Formula, Space group, System, experiment, Theory, Remark, Result
(001) orthorhombic WMo2 surface, Fmmm, slab thickness = 20.2 Å, -, WC, -, electron work function 4.61 eV
Mg2PBr, R3m, "(11-20) surface, 12.7 Å film", -, PBE+D3, doubtful: it includes the strain energy of another functional's geometry, E_surf 0.50 J/m^2
tetragonal ordered Al0.5Ga0.5P, P-4m2, -, -, DFT-PBEsol, doubtful: it includes the strain energy of another functional's geometry, ΔH_mix relative to AlP (F-43m) and GaP (F-43m) 3.808 meV/atom
tetragonal ordered AlSb0.5As0.5, P-4m2, "In at the Al position, sublattice concentration 1/16", -, DFT-PBE, -, lattice parameter along the a axis 4.246 angstrom; c lattice constant 6.014 angstrom; average nearest-neighbor distance at the 4-coordinate dopant site 2.740 angstrom; atomic volume change ΔΩ/Ω_0 1.248 %
(11-20) hexagonal CsNiCl3 surface, P63/mmc, slab thickness = 10.6 Å, -, MACE-MPA-0+D3(BJ) (machine-learned potential), -, E_surf 0.34 J/m^2
(11-20) trigonal MgCd2ZnS4 surface, P3m1, slab thickness = 4.0 Å, -, HSE06@PBE, -, valence band maximum below the vacuum level 7.07 eV
monoclinic ordered Sn0.6Si0.1Ge0.3, Pm, -, -, DFT-PBEsol, -, calculated energy gap 0.00 eV
monoclinic ordered MoS0.25Se1.75, Cm, "atomically thin sheet, 2L", -, DFT-PBEsol, doubtful, valence band maximum below the vacuum level 5.04 eV
trigonal Zr2VN3, P-3m1, -, -, DFT-PBEsol, doubtful, lattice parameter along the a axis 3.136 angstrom; c lattice constant 7.526 angstrom
(11-20) PtCoO2 delafossite surface, -, slab thickness = 4.2 Å, -, PW91, -, electron work function 4.59 eV
rhombohedral GeBi2Te4, R-3m, "neutral antisite Ge on the Te sublattice (3-fold site), 28-atom host supercell", undoped GeBi2Te4 (R-3m): band gap 0.18 eV, rev-vdW-DF2, -, calculated width of the largest electronic gap close to E_F 0.369 eV; calculated highest occupied to lowest unoccupied eigenvalue gap 0.000 eV
hexagonal Ag3Sn, P-6m2, "Bi at the Sn position, Bi doping level: 25%", -, DFT (LDA), -, lattice parameter along the a axis 3.039 angstrom; c lattice constant 9.260 angstrom; average nearest-neighbor distance at the 12-coordinate dopant site 3.045 angstrom; atomic volume change ΔΩ/Ω_0 2.565 %
tetragonal Ba4ZrTiSn2O12, I4/mmm, -, -, DFT-PBEsol, -, V/N 13.8 Å³ per atom
(010) monoclinic Si2GeN4 surface, P21/m, slab thickness = 7.4 Å, -, DFT (LDA), -, valence band maximum below the vacuum level 6.12 eV
rhombohedral ordered Na0.5K0.5Cl, R-3m, -, -, DFT-r2SCAN, doubtful: it includes the strain energy of another functional's geometry, formation enthalpy -2.13 eV per atom
tetragonal YRu2Si2, I4/mmm, -, -, DFT-r2SCAN, -, N(E) within ~0.4 eV of E_F 0.440 states/eV per atom
(010) orthorhombic TiRuO4 surface, Cmmm, slab thickness = 13.3 Å, -, revPBE, -, net magnetization 0.21 μB per atom
rhombohedral Bi2FeAlO6, R3, "Sn at the Bi position (site 2 of 2), sublattice concentration 1/8", -, DFT-r2SCAN, not the ground state, net magnetic moment of the simulation cell (spin only) 19 μB; largest on-site spin moment 4.085 μB
Cs2SnI6, Fm-3m, -, -, DFT-PBE, -, formation enthalpy -1.06 eV per atom
(10-11) anti-CdI2-type Ti2O surface, -, slab thickness = 11.4 Å, -, PW91, -, N(E) within ~0.2 eV of E_F 0.592 states/eV per atom
orthorhombic Al4BAs5, Imm2, -, -, PBE+D4, -, electron effective mass m* 0.32 m_0
(110) B2 FeRh surface, -, slab thickness = 17.0 Å, -, optB88-vdW, doubtful: it includes the strain energy of another functional's geometry, E_surf 2.20 J/m^2
monoclinic ordered W0.5Mo0.5Si2, C2/m, -, -, DFT-PBE, -, N(E) within ~0.2 eV of E_F 0.085 states/eV per atom
ZnIn2S4, -, "Cl at the S position (next to 3 Zn) in a sheet, sublattice concentration 1/16", -, DFT-PBE, doubtful, electron work function 5.45 eV